First-principles data

crystal  system  method  remark  result
single Na atom on free-standing monolayer 1H-MoTe2 with one Te of the top layer substituted by O  -  rev-vdW-DF2 on r2SCAN+rVV10 geometries  the same calculation in r2SCAN+rVV10 missed its lab check; a lower path may be missing  saddle-point energy for permeation relative to the free atom 2.65 eV; energy of the penetration transition state referenced to the adatom on the pristine sheet 3.48 eV
2H-tungsten diselenide  Ru substitutional on W (Ru_W), growth conditions chosen to minimise the dopant's formation energy, chemical potentials of 0 eV (Ru) and -0.19 eV (W) referenced to the elements  r2SCAN+rVV10 with HSE06 band edges  not checked against measurements  formation energy in the +2 charge state with the Fermi level at the valence band maximum 1.11 eV; formation energy in the +1 charge state with the Fermi level at the valence band maximum 1.24 eV; formation energy in the 0 charge state with the Fermi level at the valence band maximum 1.84 eV; formation energy ΔEf with the Fermi level at the center of the bandgap 1.84 eV
2H-MoSe2 (P63/mmc) with As on 6.25% of the Se sites (2.0×10²¹ cm⁻³)  bulk layered crystal, periodic array of neutral dopants, at the undoped r2SCAN+rVV10 lattice, no spin-orbit coupling  r2SCAN on r2SCAN+rVV10 geometries  not checked against measurements  number of free holes per dopant atom 1
non-crystalline InGaZnO4 formed by cooling at 3 kelvin per picosecond  In atom (bonded to 6 O at 2.12 to 2.49 Å), quenched structure 4, no defects  LAK on r2SCAN geometries  such values missed their lab check, which had only other elements; a learned potential made the glass; the sign means little, as η is near 1  ¹¹⁵In quadrupolar coupling constant C_Q -142 MHz
e + ScI2 → I + ScI+ + 2e (dissociative ionization, gas phase)  -  r2SCAN-D4//ωB97X-D3(BJ)  not checked against measurements; an electronic state is unsure  0 K thermochemical threshold energy 9.98 eV
baddeleyite-type hafnia  Ni at an interstitial site (Ni_i), charge +1, spin 1/2, about Ci symmetry, nucleus: Ni with 4 O at 1.98 to 1.99 Å and 2 Hf at 2.47 to 2.48 Å, part of the defect and with the most spin  r2SCAN on HSE06 geometries  -  spin-up minus spin-down electron count in the atom's Voronoi cell 0.866 electrons
pair of neutral H and Ne atoms in vacuum  lowest state found, φ defined by V(r) = (Z_1Z_2e²/4πε_0r)φ(r)  scalar-relativistic r2SCAN  not checked against measurements  screening function Φ(R = 0.25 Å) 0.292; screening function Φ(R = 0.3 Å) 0.228; screening function Φ(R = 0.35 Å) 0.178; screening function Φ(R = 0.4 Å) 0.139; screening function Φ(R = 0.45 Å) 0.110; screening function Φ(R = 0.5 Å) 0.0873
gas-phase dissociation 2-C4F8 → CF3CFCF + CF3  parent molecule: (E)-octafluoro-2-butene  PBE0-D3(BJ)//ωB97X-D3(BJ)  not checked against measurements  bond dissociation energy D_0 4.22 eV